First-principles data

bare Ge(100)-p(2×2) surface with asymmetric dimers, recoil ejection of Ge from the surface, kick 25° from the outward normal at a random open azimuth to the Ge atom, which has 3 Ge-Ge bonds to the surface and is outermost, 1.28 nm² cell at 0 K
functional: r2SCAN molecular dynamics
remark: not checked against measurements
outward kinetic energy left to the Ge once it has escaped (estimated after a recoil of 6.147 eV): 0.03 eV
outward kinetic energy left to the Ge once it has escaped (estimated after a recoil of 6.485 eV): 0.36 eV
outward kinetic energy left to the Ge once it has escaped (estimated after a recoil of 8.293 eV): 1.97 eV